compound; system; theory; remark; activation barrier (from the adsorbed state) [eV]; transition-state energy (relative to the separated reactants) [eV]; reverse barrier (from the adsorbed products) [eV]
α-cristobalite SiO2(101) with 4.9 single silanols per nm²; "reaction O-SiMe(OMe)2* + H2O → O-SiMe(OH)(OMe)* + MeOH (co-reactant's ligand exchange; following O-H* + SiMe(OMe)3 → O-SiMe(OMe)2* + MeOH; the grafted Si is bonded to one O of the surface), 1.63 nm² cell"; HSE06-D3(BJ)//r²SCAN+rVV10; "r2SCAN+rVV10 missed its lab check on barriers; a higher saddle may lie on the way"; 1.34; 0.63; 1.36